{"compound": "CuMn2BiSe4", "space_group": "Cm", "system": "-1% uniaxial strain along [010]", "method": "PBEsol", "unit cell dimension a [Å]": 14.02, "unit-cell parameter b [Å]": 4.079, "c-axis length [Å]": 6.682, "density [g/cc]": 6.080, "mean nearest-neighbor separation [Å]": 2.454, "shortest bond length from Cu to its first coordination sphere [Å]": 2.384}
{"compound": "Cs2TaCl6", "space_group": "Fm-3m", "method": "RPBE", "Poisson's ratio from the Hill-averaged bulk and shear moduli": 0.304, "longitudinal wave speed cL in a polycrystal [km/s]": 2.068, "transverse wave speed cT in a polycrystalline solid [km/s]": 1.098, "Debye temperature from elastic constants [K]": 110.1}
{"compound": "CoSe", "space_group": "P6_3/mmc", "system": "under 6 GPa pressure", "method": "PBEsol", "volume change [%]": -3.461}
{"compound": "GeIn2S2Te2", "space_group": "Imm2", "system": "same cell size and shape as GeAs2S2Te2", "method": "PBE", "mean nearest-neighbor separation [Å]": 2.600, "average distance from the In site to its first coordination shell [Å]": 2.829}